Re$_2$CrMo$_6$C$_9$ (#189)
functional: r2SCAN
volume: 10.0 Å³/atom

PtTaTe$_3$ (#12)
functional: r2SCAN+rVV10
heat of formation: -0.42 eV atom⁻¹